Simulation summary

monoclinic Al$_{2}$GeSiO$_{7}$ [Cm] was studied in r2SCAN+D3(BJ)-ATM (remark: doubtful), where its hole mass (harmonic mean over directions) equals 1.915 m_e.
Within HSE06@PBE, LiAlW2O8 [P2] (-1.5% biaxial strain in the (100) plane) is found to have a theoretical band gap of 4.88 eV.
Within r2SCAN0, ferroelectric lithium metatantalate (+2.25% (0001) biaxial strain, out-of-plane dimension fixed) is found to have a theoretical smallest direct gap of 6.231 eV. Experimentally, unstrained LiTaO3 (R3c) has a smallest direct gap of 4.9 eV (298 K).
Within HSE06@PBE, AgNaHI [P4mm] is found to have a theoretical band gap of 0.96 eV.
cubic MnCoAlSi [F$\bar{4}$3m] (+0.75% axial strain in the [111] direction) was studied in PET-OMat-S (machine-learned potential), where its energy relative to the unstrained cell equals 0.504 meV/atom and its uniaxial stress, positive in tension equals 1.895 GPa.
Within PET-OMat-S (machine-learned potential), orthorhombic HfTa$_{2}$TiO$_{8}$ [Cmm2] (remark: without LO-TO splitting) is found to have a highest zone-center phonon frequency of 697 cm-1.
tetragonal BaPbNb$_{2}$O$_{6}$ [P4/mmm] was studied in GGA-PBEsol, where its density equals 7.795 g/cm³, its mean distance to the nearest neighbour equals 2.195 Å, its lattice constant a equals 4.054 Å, its lattice constant c equals 8.120 Å and its mean distance from the Nb site to its 6 nearest neighbours equals 2.028 Å.
monoclinic MgSnZn$_{2}$O$_{4}$ [C2/m] was studied in SevenNet-0 (machine-learned potential), where its shear modulus (Hill average) equals 29.36 GPa, its Young's modulus (Hill average) equals 79.29 GPa, its Poisson's ratio (Hill average) equals 0.350, its longitudinal speed of sound in a polycrystal equals 4.698 km/s, its transverse speed of sound in a polycrystal equals 2.256 km/s and its elastic Debye temperature equals 328.5 K.
Within GGA-PBEsol, trigonal Pb$_{2}$ZnS$_{2}$Se [P3m1] is found to have a volume of 23.0 Å³/atom.
trigonal Zr$_{2}$CN [P$\bar{3}$m1] was studied in GGA-PBE (remark: without LO-TO splitting), where its highest zone-center phonon frequency equals 666 cm-1.
In₄TeSeS₂ [#156] was studied in PET-OMat-S+D3(BJ) (machine-learned potential), where its formation energy equals -0.47 eV/atom.
trigonal Ge$_{2}$Sn$_{3}$S$_{5}$Se$_{5}$ [P3m1] was studied in rev-vdW-DF2 (remark: doubtful), where its lattice constant c equals 29.69 Å.
Within GGA-PBEsol, tetragonal Ca$_{2}$ZrTiO$_{6}$ [P4/mmm] is found to have a theoretical smallest direct gap of 1.896 eV.
rhombohedral Mg$_{2}$SeTe [R3m] was studied in DFT-LDA, where its theoretical band gap equals 1.54 eV.
Within r²SCAN, tetragonal Ga$_{3}$AsSb$_{2}$ [I$\bar{4}$m2] (ε = +2.4% along [001], all other strain components zero) (remark: doubtful: differences from other cells or methods may come from unequal k-meshes, smearings or other settings; without LO-TO splitting) is found to have a highest zone-center phonon frequency of 237 cm-1.
Within GGA-PBEsol, Cs2VPbI6 [Fm-3m] is found to have a volume of 41.6 Å³/atom.